Calculations on the Mg_Zr-Cl_O associate in m-ZrO2 (charge -2, spin 1/2, on the O site with 3 Zr at a mean 2.09 Å, about C1 symmetry, nucleus: Zr with 7 O at 2.04 to 2.30 Å, 5.63 Å from the atom with the most spin) with r2SCAN on HSE06 geometries (remark: not checked against measurements) yield a quadrupole coupling eQVzz/h of ⁹¹Zr of -24.5 MHz.